Simulation summary

Ca2Ag3Au (R-3m) by PET-OMat-S (machine-learned potential) => G_VRH 15.24 GPa, VRH Young's modulus 41.73 GPa, c11 82.60 GPa, c12 46.06 GPa, c13 40.70 GPa, c33 64.11 GPa
TiSnTaSe6 (P3m1), +2% biaxial strain in the (10-10) plane by rVV10 (remark: without LO-TO splitting) => highest-frequency Γ mode without LO–TO splitting 262 cm-1
Au2HgGeTe4 (I-42m) by HISS => volume per atom 31.0 Å³ per atom
ordered Ga0.25Sc0.25In0.5N (Cmmm) by DFT-LDA => volume per atom 11.2 Å³ per atom
ordered AlP0.8As0.2 (I-4) by GFN1-xTB (tight binding) => c44 48.72 GPa, Poisson's ratio (Voigt–Reuss–Hill average) 0.276, empirical Vickers hardness estimate 5.525 GPa, polycrystalline longitudinal sound velocity 6.767 km/s, polycrystalline transverse sound velocity 3.762 km/s, Debye temperature from elastic constants 449.0 K
BaInAl3 (F222) by HSE06 hybrid DFT => computed bandgap 0.00 eV
ordered Y3HgAl0.5In1.5 (I4mm) by PET-MAD-S 1.6 (machine-learned potential) => lowest zone-center optical phonon frequency (negative if imaginary) 45.43 cm-1
AlGaSe5 (I-4), at 1.5 GPa by PET-OMAD-S (machine-learned potential) => volume per atom 22.5 Å³ per atom
ordered Ge0.5Si0.5NbSb (P-4m2) by r2SCAN+D3(BJ) => volume per atom 18.4 Å³ per atom
Y3Zn2Ga (P4/mmm) by r2SCAN meta-GGA => volume per atom 22.7 Å³ per atom
GeSc2Te4 (R3m) by rVV10 (remark: without LO-TO splitting) => highest-frequency Γ mode without LO–TO splitting 234 cm-1
K2MgHfTe4 (I-42m) by PET-OMAD-S (machine-learned potential) => volume per atom 33.3 Å³ per atom
RbAg3Te2 (P-3m1), +0.8% biaxial strain in the (0001) plane by DFT (PBEsol) => computed Eg^dir 1.864 eV
ScZrCoZn (P4mm), +3% shear strain between [001] and [100] by r2SCAN meta-GGA => lowest zone-center optical phonon frequency (negative if imaginary) 132.2 cm-1
low-pressure Mg3BN3, -1% biaxial strain in the (0001) plane by PET-OMat-S (machine-learned potential) => E(ε) − E(0) 1.669 meV per atom, average in-plane stress (tensile positive) -2.147 GPa
Cd2Mn2SeTe3 (P3m1) by PBEsol+DMFT (remark: not the ground state) => max. long-lived d moment (PM state) 4.852 Bohr magnetons, largest instantaneous d-electron local moment 4.867 Bohr magnetons